Computed values

crystal	system	theory	remark	d(H_mol···C_inh), shortest [Å]	Δz of the precursor's Zr from the undisturbed layer's top heavy atom, positive above it [Å]	total Bader charge of the adsorbed molecule [e]
amorphous HfO₂ with 6.7 OH/nm²	(cyclopentadienyl)tris(dimethylamido)zirconium adsorbed on a full inhibitor layer of aniline (bound by aniline + OH* → C6H6N* + H2O; 4.2 per nm²), less one molecule per cell,, 1.19 nm² cell	r2SCAN+rVV10	one patch of a glass that a learned potential made	2.69	1.7	0.00